Computed values

- alpha-quartz GeO2, point defect Ar(i), under the most favourable growth conditions for the dopant, Δμ_Ar = 0 eV relative to the elemental phase: r2SCAN with HSE06 band edges (remark: a lower state may be missing; the guest may have taken a host atom's site; not checked against measurements) ΔE_f(q = +2) with the Fermi energy at the VBM 0.12 eV